Task: estimate the HSE06-D3(BJ)//r2SCAN+rVV10 with a ωB97M-V cluster correction result for the etch step (*Si)2(*SiCl)GeCl + Cl2(g) → (*Si)2GeCl2 + *SiCl2 (Cl2 breaking the Ge-Si dimer bond; Ge in place of the reacting Si atom) on dimer-reconstructed Si(100)-(2×1) surface with each dimer atom capped by one Cl (lateral cell area of 1.18 nm²) (remark: not checked against measurements).
Answer: adsorption energy before reaction (negative if bound) -0.19 eV and reaction energy (from the separated reactants to the product) -1.42 eV